r2SCAN predicts that Si on Hf's site near the interface of monoclinic HfO2(001) on amorphous SiO2 (5.8 Å into the monoclinic HfO2 from interface 1, at a site bonded to 7 O) (remark: one site in one model; a metastable level in HSE06; includes a wider rearrangement of the stack; involves a charge at which the stack's own anions bond to each other; its depth differs with its charge; the same calculation in HSE06 missed its lab check) has a transition level above valence band of monoclinic HfO2 (+2/+1) of 0.46 eV.